Computed values

| compound | theory | new Pt–N bond length in the first product [Å] | Mayer bond index for the Pt-N bond formed in the first product | Hirshfeld charge of Pt in the first product [e] | interatomic distance R(H-C) of the newly created bond in the second product [Å] | Mayer bond order of the new H-C bond in the second product |
|---|---|---|---|---|---|---|
| gas-phase protolysis Pt(CH3)3Cp + N2H4 → Pt(NH2NH)(CH3)3 + CpH | ωB97X-D3(BJ) | 2.06 | 0.97 | 0.51 | 1.11 | 0.92 |